Relaxed structures from a DFT study of In on Cd's site at the Te core of the 30° Shockley partial in CdTe (F-43m)

They can include metastable forms and reference structures, such as a clean host or a free molecule. Learned potentials proposed many of the starting structures, and made any amorphous part.

The defect in the dipole's cell (Cd287InTe288), relaxed in r2SCAN:
576
Lattice="24.8616 -22.7179 1.0841 23.4425 22.7179 -1.3517 0 0 18.5481" pbc="T T T"
Cd 33.178 11.866 -0.664
Te 30.517 10.888 -0.551
Cd 17.08 11.75 -0.552
Te 17.118 14.612 -0.551
Te 19.809 7.052 -0.49
Te 27.885 7.088 -0.455
Cd 30.54 8.06 -0.529
Te 22.475 10.842 -0.488
Cd 25.151 11.797 -0.488
Te 25.171 14.64 -0.463
Cd 19.808 15.55 -0.473
Cd 27.846 15.604 -0.503
Cd 27.956 4.255 -0.359
Cd 22.486 7.996 -0.449
Te 19.876 18.403 -0.391
Te 27.892 18.446 -0.419
Cd 22.566 19.369 -0.37
Te 30.875 -0.509 -0.131
Cd 17.421 0.379 -0.09
Cd 25.517 0.468 -0.138
Cd 33.488 0.514 -0.129
Te 20.358 -4.253 0.126
Cd 23.019 -3.312 0.057
Cd 31.101 -3.35 0.107
Te 36.618 -4.215 0.205
Te 17.768 -8.038 0.347
Cd 36.599 -7.098 0.324
Cd 15.061 -3.261 0.342
Cd 12.418 -7.087 0.612
Cd 39.327 -3.385 0.607
Te 9.738 -8.033 0.737
Te 12.408 -4.283 0.708
Cd 7.134 -3.338 0.842
Te 39.59 -0.506 0.906
Te 47.589 -0.503 0.857
Cd 44.939 0.467 0.916
Te 7.248 -0.458 0.975
Cd 4.572 0.523 1.066
Te 4.859 3.338 1.319
Cd 39.95 4.377 1.323
Cd 7.568 4.244 1.359
Te 7.657 7.089 1.426
Te 39.927 7.181 1.408
Cd 37.232 0.759 1.578
Te 13.129 3.16 1.637
Te 37.25 3.516 1.639
Cd 10.374 7.978 1.557
Cd 34.536 8.131 1.629
Te 34.531 10.943 1.646
Cd 13.069 11.783 1.641
Te 15.76 7.033 1.736
Cd 15.788 4.174 1.79
Te 31.898 7.118 1.787
Cd 18.443 7.975 1.821
Te 18.441 10.83 1.773
Te 26.502 10.864 1.829
Cd 21.122 11.773 1.827
Cd 29.17 11.828 1.773
Te 21.153 14.622 1.845
Te 29.179 14.662 1.808
Te 21.262 3.297 1.936
Cd 31.935 4.295 1.869
Te 23.856 7.076 1.876
Cd 26.524 8.027 1.861
Cd 23.834 15.578 1.859
Te 23.894 18.422 1.941
Cd 26.572 19.397 1.914
Cd 13.653 0.298 2.038
Te 29.309 3.293 1.967
Cd 23.93 4.236 1.969
Te 18.846 -0.487 2.23
Te 26.872 -0.491 2.189
Te 34.868 -0.505 2.202
Cd 21.491 0.468 2.164
Cd 29.521 0.467 2.173
Cd 24.392 -18.443 2.443
Te 24.381 -4.256 2.381
Te 32.493 -4.27 2.44
Cd 19.013 -3.309 2.448
Cd 27.051 -3.325 2.372
Te 21.713 -19.423 2.513
Te 24.468 -15.609 2.527
Cd 27.15 -14.651 2.501
Te 27.174 -11.813 2.522
Cd 29.863 -10.886 2.538
Te 21.783 -8.029 2.542
Te 29.85 -8.039 2.493
Cd 24.455 -7.089 2.483
Cd 32.539 -7.13 2.549
Cd 35.184 -3.374 2.488
Cd 19.172 -14.618 2.623
Te 35.244 -11.878 2.619
Cd 21.822 -10.856 2.567
Te 16.374 -4.289 2.63
Te 19.146 -11.8 2.667
Te 37.944 -8.063 2.656
Cd 16.423 -7.102 2.673
Cd 13.772 -10.852 2.849
Cd 40.64 -7.16 2.849
Te 13.753 -8.039 2.915
Te 40.696 -4.293 2.924
Cd 43.408 -3.371 3.015
Cd 8.406 -7.082 3.063
Cd 11.122 -3.285 3.055
Te 8.437 -4.255 3.155
Te 43.593 -0.52 3.224
Cd 40.98 0.512 3.231
Te 11.204 -0.48 3.328
Cd 8.621 0.559 3.314
Te 3.287 -0.476 3.388
Cd 0.627 0.477 3.445
Te 41.183 3.317 3.625
Te 8.958 3.36 3.662
Cd 38.587 8.119 3.74
Cd 11.738 4.194 3.877
Te 11.705 7.05 3.898
Te 35.9 7.217 3.938
Cd 35.855 4.42 3.971
Te 14.408 10.828 3.975
Cd 33.177 11.872 3.972
Te 17.214 3.28 4.148
Cd 14.405 7.96 4.052
Cd 30.54 8.06 4.108
Te 22.477 10.849 4.149
Te 30.518 10.888 4.086
Cd 17.093 11.764 4.089
Cd 25.153 11.8 4.149
Te 17.124 14.623 4.087
Cd 27.845 15.607 4.133
Te 33.285 3.321 4.196
Cd 19.886 4.224 4.246
Te 19.815 7.069 4.153
Te 27.885 7.087 4.18
Cd 22.493 8.005 4.191
Te 25.17 14.641 4.174
Cd 19.814 15.556 4.166
Te 19.88 18.407 4.247
Te 27.893 18.444 4.217
Te 25.302 3.297 4.298
Cd 27.955 4.254 4.277
Cd 22.571 19.371 4.268
Te 14.917 -0.507 4.529
Te 22.861 -0.481 4.491
Te 30.874 -0.508 4.506
Cd 25.514 0.468 4.492
Cd 33.488 0.514 4.509
Cd 17.544 0.475 4.572
Cd 28.396 -18.436 4.742
Te 28.42 -4.264 4.701
Cd 23.025 -3.309 4.694
Cd 31.099 -3.347 4.743
Te 25.71 -19.407 4.752
Cd 20.424 -18.435 4.84
Te 28.49 -15.598 4.811
Cd 31.192 -14.679 4.839
Cd 25.831 -10.87 4.84
Te 25.806 -8.033 4.804
Cd 28.486 -7.106 4.804
Te 20.368 -4.26 4.765
Te 36.619 -4.216 4.841
Te 20.469 -15.608 4.933
Cd 23.148 -14.647 4.852
Te 23.152 -11.815 4.883
Te 31.215 -11.829 4.855
Cd 33.915 -10.921 4.94
Te 33.915 -8.054 4.875
Cd 20.434 -7.085 4.863
Cd 15.033 -3.294 4.947
Cd 17.803 -10.861 4.995
Te 17.771 -8.044 4.986
Cd 36.598 -7.099 4.958
Te 15.121 -11.786 5.155
Cd 39.328 -3.386 5.244
Cd 12.42 -7.094 5.254
Te 9.736 -8.027 5.372
Te 12.399 -4.286 5.357
Cd 7.128 -3.293 5.488
Te 39.592 -0.507 5.544
Te 47.594 -0.501 5.489
Cd 44.943 0.466 5.55
Te 7.244 -0.455 5.586
Cd 4.607 0.512 5.723
Cd 12.497 0.306 5.84
Te 4.883 3.338 5.96
Cd 7.605 4.26 5.999
Cd 39.951 4.378 5.96
Te 39.927 7.181 6.045
Te 7.661 7.107 6.082
Cd 37.234 0.758 6.216
Te 13.039 3.166 6.188
Cd 10.383 7.966 6.239
Te 37.251 3.515 6.276
Cd 34.534 8.134 6.265
Te 34.53 10.946 6.282
Cd 13.066 11.794 6.281
Cd 15.753 4.078 6.444
Te 15.74 6.97 6.376
Te 31.897 7.118 6.424
Te 18.434 10.812 6.411
Cd 29.17 11.828 6.41
Te 29.176 14.659 6.443
Cd 31.934 4.295 6.507
Te 23.862 7.079 6.513
Cd 18.412 7.951 6.462
Cd 26.53 8.028 6.499
Te 26.502 10.864 6.466
Cd 21.114 11.764 6.466
Te 21.15 14.615 6.484
Cd 23.831 15.575 6.496
Cd 26.576 19.397 6.545
Te 21.274 3.299 6.578
Te 29.308 3.293 6.603
Cd 23.939 4.24 6.609
Te 23.895 18.42 6.579
Te 26.867 -0.49 6.824
Te 34.869 -0.505 6.839
Cd 21.526 0.471 6.806
Cd 29.518 0.466 6.81
Te 18.887 -0.481 6.884
Te 24.381 -4.255 7.02
Cd 27.051 -3.324 7.01
Te 21.713 -19.423 7.149
Cd 24.393 -18.444 7.077
Cd 27.155 -14.653 7.132
Te 29.851 -8.039 7.126
Cd 24.454 -7.088 7.12
Te 32.493 -4.267 7.074
Cd 35.185 -3.374 7.124
Cd 18.997 -3.309 7.069
Te 24.471 -15.609 7.161
Te 27.176 -11.814 7.156
Cd 21.823 -10.855 7.206
Cd 29.864 -10.886 7.167
Te 21.782 -8.027 7.182
Cd 32.539 -7.127 7.179
Cd 19.173 -14.618 7.261
Te 35.248 -11.881 7.27
Te 19.147 -11.8 7.306
Te 37.945 -8.054 7.294
Cd 16.424 -7.086 7.303
Te 16.361 -4.279 7.26
Cd 13.772 -10.851 7.486
Cd 40.642 -7.155 7.487
Te 13.757 -8.039 7.556
Te 40.698 -4.289 7.561
Cd 8.403 -7.081 7.701
Cd 43.41 -3.368 7.652
Cd 11.086 -3.22 7.67
Te 8.426 -4.261 7.791
Te 43.599 -0.518 7.861
Cd 8.642 0.427 7.908
Cd 40.983 0.512 7.867
Te 3.275 -0.476 8.028
Cd 0.622 0.481 8.083
Te 11.229 -0.488 8.162
Te 8.931 3.279 8.305
Te 41.184 3.317 8.262
Cd 38.587 8.12 8.377
Cd 11.704 4.041 8.522
Te 11.711 6.949 8.548
Cd 35.854 4.42 8.607
Te 35.9 7.217 8.573
Te 14.402 10.816 8.606
Cd 33.176 11.872 8.609
Cd 14.383 7.945 8.672
Cd 30.541 8.06 8.746
Te 30.518 10.888 8.724
Cd 17.087 11.758 8.722
Te 17.122 14.619 8.724
Te 17.203 3.228 8.79
Te 33.284 3.321 8.832
Te 19.813 7.056 8.784
Te 27.886 7.088 8.82
Cd 22.489 7.999 8.825
Te 22.477 10.845 8.786
Cd 25.152 11.799 8.785
Te 25.171 14.64 8.81
Cd 19.812 15.554 8.801
Cd 27.845 15.608 8.766
Te 25.305 3.297 8.938
Cd 19.857 4.207 8.873
Cd 27.958 4.256 8.916
Te 19.88 18.407 8.884
Te 27.896 18.445 8.854
Cd 22.572 19.372 8.903
Te 14.864 -0.559 8.959
Te 22.869 -0.48 9.142
Te 30.874 -0.509 9.142
Cd 25.521 0.468 9.135
Cd 33.487 0.514 9.145
Cd 17.45 0.375 9.207
Te 28.421 -4.266 9.337
Cd 23.018 -3.311 9.331
Te 25.71 -19.404 9.387
Cd 28.4 -18.436 9.359
Te 28.485 -15.596 9.448
Te 25.808 -8.034 9.44
Cd 28.489 -7.11 9.441
Te 20.358 -4.252 9.397
Cd 31.101 -3.35 9.38
Cd 20.425 -18.437 9.476
Cd 31.179 -14.659 9.476
Cd 23.152 -14.65 9.487
Te 23.155 -11.817 9.519
Te 31.211 -11.812 9.493
Cd 25.834 -10.871 9.476
Te 33.913 -8.037 9.511
Cd 20.431 -7.077 9.501
Te 36.619 -4.211 9.479
Te 20.472 -15.609 9.569
Cd 17.802 -10.856 9.63
Cd 33.909 -10.899 9.569
Te 17.768 -8.038 9.619
Cd 36.6 -7.094 9.597
Cd 15.053 -3.248 9.617
Te 15.121 -11.785 9.793
Cd 12.418 -7.08 9.889
Cd 39.328 -3.384 9.881
Te 9.737 -8.028 10.009
Te 12.404 -4.281 9.966
Cd 7.129 -3.285 10.12
Te 47.598 -0.5 10.132
Te 39.591 -0.504 10.179
Cd 44.946 0.466 10.19
Te 7.232 -0.448 10.257
Cd 4.595 0.513 10.355
Te 4.869 3.34 10.594
Cd 7.584 4.268 10.588
Cd 39.951 4.377 10.596
Te 7.654 7.112 10.71
Te 39.928 7.18 10.681
Cd 10.372 7.988 10.82
Cd 37.232 0.759 10.853
Te 13.12 3.175 10.887
Te 37.25 3.516 10.913
Cd 34.536 8.131 10.902
Te 34.532 10.943 10.917
Cd 13.07 11.789 10.914
Te 15.763 7.034 11.007
Te 18.443 10.832 11.047
Cd 29.172 11.831 11.046
Cd 15.78 4.171 11.052
Cd 31.936 4.295 11.144
Te 31.898 7.118 11.061
Cd 18.444 7.976 11.094
Cd 26.526 8.029 11.136
Te 26.503 10.866 11.103
Cd 21.124 11.775 11.102
Te 21.155 14.624 11.12
Te 29.18 14.665 11.079
Cd 23.835 15.58 11.132
Te 21.266 3.3 11.209
Te 29.309 3.293 11.241
Cd 23.933 4.24 11.243
Te 23.858 7.079 11.151
Te 23.897 18.424 11.216
Cd 26.576 19.398 11.176
Cd 13.607 0.309 11.258
Cd 21.512 0.473 11.445
Cd 29.522 0.467 11.447
Te 18.873 -0.489 11.521
Te 26.873 -0.491 11.464
Te 34.868 -0.504 11.476
Cd 27.052 -3.325 11.645
Cd 24.394 -18.443 11.711
Te 24.381 -4.256 11.654
Te 32.493 -4.269 11.714
Cd 19.016 -3.311 11.723
Te 21.714 -19.422 11.786
Te 24.472 -15.609 11.8
Cd 27.155 -14.653 11.77
Te 27.176 -11.813 11.796
Cd 21.823 -10.856 11.84
Cd 29.864 -10.886 11.813
Te 21.784 -8.029 11.814
Te 29.851 -8.039 11.767
Cd 24.456 -7.089 11.755
Cd 32.539 -7.129 11.824
Cd 35.184 -3.374 11.762
Cd 19.173 -14.618 11.895
Te 35.245 -11.867 11.894
Te 19.146 -11.8 11.94
Te 37.945 -8.057 11.93
Cd 16.425 -7.102 11.946
Te 16.377 -4.291 11.898
Cd 13.772 -10.852 12.124
Cd 40.642 -7.157 12.123
Te 13.755 -8.039 12.19
Te 40.697 -4.291 12.198
Cd 8.407 -7.075 12.333
Cd 43.409 -3.369 12.288
Cd 11.13 -3.289 12.307
Te 8.441 -4.247 12.425
Te 43.595 -0.519 12.496
Cd 40.98 0.512 12.504
Cd 8.614 0.565 12.51
Te 11.197 -0.479 12.617
Te 3.288 -0.474 12.679
Cd 0.627 0.478 12.727
Te 41.183 3.317 12.899
Te 8.952 3.359 12.919
Cd 38.588 8.118 13.013
Cd 11.728 4.198 13.122
Cd 35.855 4.419 13.244
Te 11.703 7.052 13.165
Te 35.901 7.216 13.211
Te 14.407 10.828 13.248
Cd 33.179 11.869 13.244
Cd 14.405 7.96 13.318
Te 17.214 3.28 13.414
Te 19.815 7.069 13.428
Cd 30.541 8.061 13.382
Te 22.479 10.851 13.424
Te 30.519 10.89 13.36
Cd 17.092 11.764 13.362
Cd 25.154 11.804 13.423
Te 17.123 14.623 13.362
Te 25.175 14.646 13.448
Cd 19.814 15.555 13.44
Cd 27.85 15.611 13.402
Te 33.285 3.321 13.47
Cd 19.886 4.224 13.516
Te 27.885 7.089 13.455
Cd 22.493 8.007 13.465
Te 19.878 18.407 13.522
Te 27.901 18.454 13.489
Cd 22.569 19.37 13.54
Te 25.303 3.298 13.573
Cd 27.956 4.256 13.552
Te 14.918 -0.515 13.763
Te 22.868 -0.481 13.776
Te 30.874 -0.508 13.781
Cd 17.542 0.476 13.842
Cd 25.52 0.469 13.771
Cd 33.488 0.514 13.783
Te 25.706 -19.406 14.026
Cd 28.388 -18.431 13.987
Te 20.372 -4.263 14.04
Te 28.42 -4.264 13.975
Cd 23.028 -3.31 13.969
Cd 31.099 -3.347 14.017
Cd 20.424 -18.436 14.113
Te 28.488 -15.595 14.088
Cd 31.189 -14.674 14.119
Cd 23.148 -14.648 14.122
Te 31.214 -11.825 14.135
Cd 25.831 -10.87 14.112
Te 25.806 -8.033 14.077
Cd 20.437 -7.088 14.137
Cd 28.486 -7.107 14.078
Te 36.618 -4.216 14.116
Te 20.469 -15.608 14.206
Te 23.152 -11.815 14.156
Cd 33.915 -10.921 14.215
Te 33.914 -8.054 14.151
Cd 36.598 -7.1 14.233
Cd 15.048 -3.294 14.217
Cd 17.804 -10.863 14.268
Te 17.773 -8.045 14.26
Te 15.122 -11.787 14.429
Cd 12.424 -7.094 14.528
Cd 39.327 -3.386 14.517
Te 9.74 -8.028 14.64
Te 12.406 -4.279 14.622
Cd 7.143 -3.32 14.763
Te 39.591 -0.506 14.816
Te 47.588 -0.501 14.766
Cd 44.937 0.467 14.825
Te 7.262 -0.433 14.889
Cd 4.579 0.523 15.013
Cd 12.531 0.345 15.066
Te 4.858 3.342 15.231
Cd 7.568 4.253 15.216
Cd 39.952 4.377 15.234
Te 39.928 7.18 15.319
Te 13.038 3.178 15.448
Te 7.66 7.09 15.363
Cd 37.234 0.758 15.49
Cd 10.384 7.956 15.506
Cd 34.535 8.132 15.539
Te 37.251 3.515 15.55
Te 15.735 6.97 15.648
Te 34.531 10.945 15.555
Cd 13.064 11.788 15.554
Cd 15.766 4.081 15.711
Te 31.898 7.118 15.698
Cd 18.409 7.949 15.736
Te 18.431 10.81 15.685
Te 26.503 10.866 15.74
Cd 21.112 11.761 15.741
Cd 29.171 11.829 15.683
Te 29.176 14.663 15.717
Cd 31.935 4.295 15.781
Te 23.861 7.078 15.787
Cd 26.529 8.029 15.773
Te 21.149 14.613 15.758
Cd 23.829 15.571 15.77
Cd 26.571 19.382 15.818
Te 21.271 3.298 15.851
Te 29.308 3.294 15.878
Cd 23.937 4.239 15.882
Te 23.89 18.417 15.853
Te 26.869 -0.49 16.102
Te 34.869 -0.505 16.113
Cd 21.518 0.47 16.083
Cd 29.52 0.467 16.085
Te 18.876 -0.485 16.157
Cd 24.389 -18.442 16.349
Te 24.382 -4.256 16.295
Te 32.493 -4.268 16.349
Cd 19.003 -3.314 16.344
Cd 27.052 -3.324 16.285
Te 21.711 -19.422 16.424
Te 24.466 -15.608 16.436
Cd 27.147 -14.65 16.403
Te 27.173 -11.811 16.431
Cd 29.861 -10.884 16.445
Te 29.85 -8.038 16.402
Cd 24.455 -7.089 16.394
Cd 35.185 -3.375 16.399
Cd 19.174 -14.619 16.534
Te 35.246 -11.892 16.546
Cd 21.823 -10.856 16.48
Te 21.784 -8.029 16.457
Cd 32.538 -7.127 16.455
Te 16.364 -4.281 16.534
Te 19.147 -11.801 16.58
Te 37.942 -8.06 16.568
Cd 16.428 -7.09 16.577
Cd 13.773 -10.853 16.759
Te 13.76 -8.039 16.829
Cd 40.64 -7.159 16.761
Te 40.695 -4.292 16.835
Cd 43.407 -3.369 16.926
Cd 8.41 -7.106 16.972
Cd 11.11 -3.274 16.953
Te 8.443 -4.271 17.062
Te 43.594 -0.519 17.135
Cd 40.979 0.511 17.142
In 8.661 0.42 17.216
Te 3.264 -0.487 17.305
Te 11.254 -0.486 17.428
Cd 0.607 0.483 17.359
Te 41.183 3.317 17.537
Te 8.921 3.262 17.558
Cd 38.588 8.119 17.651
Cd 11.761 4.022 17.816
Te 11.698 6.924 17.824
Te 35.9 7.217 17.848
Cd 35.854 4.42 17.881
Cd 14.375 7.93 17.947
Te 14.395 10.803 17.88
Te 17.195 3.229 18.065
Te 33.285 3.321 18.106
Cd 19.857 4.202 18.148
Te 14.82 -0.569 18.235
Te 25.303 3.297 18.212
Te 22.864 -0.481 18.417
Cd 28.385 -18.424 18.637
Te 28.422 -4.265 18.612
Te 25.704 -19.404 18.663
Te 28.478 -15.591 18.723
Te 25.808 -8.034 18.715
Cd 28.487 -7.108 18.716
Cd 20.424 -18.436 18.752
Te 20.47 -15.609 18.844
Cd 31.173 -14.664 18.752
Cd 23.149 -14.649 18.762
Te 23.154 -11.816 18.794
Te 31.21 -11.819 18.768
Cd 25.832 -10.871 18.752
Cd 33.908 -10.904 18.844
Te 33.912 -8.043 18.785
Cd 20.432 -7.079 18.776
Cd 17.803 -10.856 18.905
Te 15.122 -11.786 19.066
